DFT results

With transition-state theory on HSE06-D3(BJ)//r²SCAN+rVV10 with a ωB97M-V cluster correction, we obtain for the reaction O-SnMe3* + H2O → O-SnMe2(OH)* + CH4 (co-reactant's ligand exchange; following O-H* + SnMe4 → O-SnMe3* + CH4; the grafted Sn is bonded to one O of the surface) on (101)-oriented alpha-cristobalite SiO2 with a silanol number of 4.9 OH/nm2 (all single silanols) (1.63 nm² cell) (remark: r2SCAN+rVV10 missed its lab check on barriers) a log10 of the rate constant of crossing the barrier in s⁻¹ (from the adsorbed state, 300 °C) of -0.9 and a log10 of the rate constant of crossing the barrier in s⁻¹ (from the adsorbed state, 400 °C) of 1.2. With transition-state theory on rev-vdW-DF2//r²SCAN+rVV10, we obtain for the reaction N-H* + InMe3 → N-InMe2* + CH4 (first ligand exchange) on amorphous Si3N4 with 4.3 NH2 and 4.3 NH per nm² (1.16 nm² cell) (remark: r2SCAN+rVV10 missed its lab check on barriers; its edge-sharing tetrahedra may be unusually reactive; one patch of a glass that a learned potential made) a log10 of the rate constant of crossing the barrier in s⁻¹ (from the adsorbed state, 400 °C) of 6.0. Calculations on the reaction O-H* + O-ZnEt* → (O)2Zn* + C2H6 (later ligand exchange; following O-H* + ZnEt2 → O-ZnEt* + C2H6; the grafted Zn is bonded to one O and one OH of the surface) on hydroxylated rutile SnO2(110) with 4.7 terminal and 4.7 bridging OH groups per nm² (1.29 nm² cell) with transition-state theory on HSE06-D3(BJ)//r²SCAN+rVV10 (remark: r2SCAN+rVV10 missed its lab check on barriers; sensitive to the slab's thickness) yield a log10 of the rate constant of crossing the barrier in s⁻¹ (100 °C) of 2.8, a log10 of the rate constant of crossing the barrier in s⁻¹ (200 °C) of 4.8, a log10 of the rate constant of crossing the barrier in s⁻¹ (300 °C) of 6.1 and a log10 of the rate constant of crossing the barrier in s⁻¹ (400 °C) of 7.0. Calculations on the reaction GeH3Cl(g) → GeH3* + Cl* (dissociative adsorption; the two halves go to facing atoms of two dimer rows) at whichever two nearby dimer atoms give the lowest path (bare Si and bare Si) on bare silicon (001) wafer surface, 2×1 reconstructed (2.36 nm² cell) with transition-state theory on r²SCAN+rVV10 (remark: this method missed its lab check on barriers; a state with two lone dangling bonds may have a lower, spin-polarized form; the saddle may be that of another motion) yield a log10 of the rate constant of crossing the barrier in s⁻¹ (from the adsorbed state, 400 °C) of 11.2, a log10 of the rate constant of crossing the barrier in s⁻¹ (from the adsorbed state, 600 °C) of 11.4, a log10 of the rate constant of crossing the barrier in s⁻¹ (from the adsorbed state, 800 °C) of 11.5 and a log10 of the rate constant of crossing the barrier in s⁻¹ (from the adsorbed state, 1000 °C) of 11.6. Calculations on the etch step *TiI2 + *I → TiI3(g) (the Ti is an adatom, and takes I from the terrace) on Ti(0001) whose terrace holds 3.4 I atoms per nm² (1.19 nm² cell) with transition-state theory on RPBE//r²SCAN+rVV10 (remark: not checked against measurements; its electronic state is in doubt; r2SCAN+rVV10's magnetism here may be an artefact; the products lie above the transition state; the saddle may be that of another motion) yield a log10 of the rate constant of crossing the barrier in s⁻¹ (25 °C) of 6.7, a log10 of the rate constant of crossing the barrier in s⁻¹ (250 °C) of 9.1 and a log10 of the rate constant of crossing the barrier in s⁻¹ (600 °C) of 10.4. Calculations on the reaction CH3* → CH2* + H* (decomposition of an adsorbed fragment; the group's H moves to a surface Ge atom that is three or more bonds from its site) at the two atoms of one dimer (Ge-CH3 and Ge-H) on otherwise adsorbate-free Ge(001)-(2×1) (2.56 nm² cell) with transition-state theory on rev-vdW-DF2//r²SCAN+rVV10 (remark: r2SCAN+rVV10 missed its lab check on barriers; a lower path may exist; may be too high, as neighbouring dimers tilt alike at a saddle) yield a log10 of the rate constant of crossing the barrier in s⁻¹ (300 °C) of -9.7, a log10 of the rate constant of crossing the barrier in s⁻¹ (400 °C) of -6.3 and a log10 of the rate constant of crossing the barrier in s⁻¹ (500 °C) of -3.8. Calculations on the reaction N-H* + Ti(NMe2)4 → N-Ti(NMe2)3* + HNMe2 (first ligand exchange) on AlN(10-10), with one NH2 on each top Al and one H on each top N (0.93 nm² cell) with transition-state theory on rev-vdW-DF2//r²SCAN+rVV10 (remark: r2SCAN+rVV10 missed its lab check on barriers; other bonds change too; the products lie above the transition state) yield a log10 of the rate constant of crossing the barrier in s⁻¹ (from the adsorbed state, 100 °C) of 4.0, a log10 of the rate constant of crossing the barrier in s⁻¹ (from the adsorbed state, 200 °C) of 5.6, a log10 of the rate constant of crossing the barrier in s⁻¹ (from the adsorbed state, 300 °C) of 6.6 and a log10 of the rate constant of crossing the barrier in s⁻¹ (from the adsorbed state, 400 °C) of 7.3. Calculations on the reaction O-H* + SiHMe(OEt)2 → O-SiHMe(OEt)* + EtOH (first ligand exchange) on hydroxylated α-Al2O3(0001) with 15.3 bridging OH per nm² (1.37 nm² cell) with transition-state theory on r²SCAN+rVV10 (remark: this method missed its lab check on barriers; a higher saddle may lie on the way) yield a log10 of the rate constant of crossing the barrier in s⁻¹ (from the adsorbed state, 100 °C) of -0.4, a log10 of the rate constant of crossing the barrier in s⁻¹ (from the adsorbed state, 200 °C) of 2.2, a log10 of the rate constant of crossing the barrier in s⁻¹ (from the adsorbed state, 300 °C) of 3.9 and a log10 of the rate constant of crossing the barrier in s⁻¹ (from the adsorbed state, 400 °C) of 5.1. With transition-state theory on r²SCAN+rVV10, we obtain for the reaction AsH2* + H* → AsH* + H2(g) (elimination from an adsorbed fragment; the group's H leaves with the other site's H) at two bonded surface atoms (Ge-AsH2 and Ge-H) on otherwise H-covered Si(110) (1.25 nm² cell) (remark: not checked against measurements) a log10 of the rate constant of crossing the barrier in s⁻¹ (400 °C) of 1.0, a log10 of the rate constant of crossing the barrier in s⁻¹ (600 °C) of 4.0, a log10 of the rate constant of crossing the barrier in s⁻¹ (800 °C) of 5.9 and a log10 of the rate constant of crossing the barrier in s⁻¹ (1000 °C) of 7.2. Calculations on the reaction N-H* + ZnEt2 → N-ZnEt* + C2H6 (first ligand exchange) on aminated monoclinic HfO2(001), with 3.8 bridging NH2 and 3.8 bridging OH per nm² (1.06 nm² cell) with transition-state theory on r²SCAN+rVV10 (remark: this method missed its lab check on barriers) yield a log10 of the rate constant of crossing the barrier in s⁻¹ (from the adsorbed state, 400 °C) of 3.7. Calculations on the reaction SiH3* + H* → SiH4(g) (recombinative desorption) at an adatom and the nearest rest atom (N-SiH3 and In-H) on otherwise H-covered InN(0001)-2×2 with N adatoms (1.30 nm² cell) with transition-state theory on r²SCAN+rVV10 (remark: this method missed its lab check on barriers; the products lie above the transition state; the reference surface relaxed to a lower form) yield a log10 of the rate constant of crossing the barrier in s⁻¹ (400 °C) of -8.0, a log10 of the rate constant of crossing the barrier in s⁻¹ (550 °C) of -4.2 and a log10 of the rate constant of crossing the barrier in s⁻¹ (700 °C) of -1.5.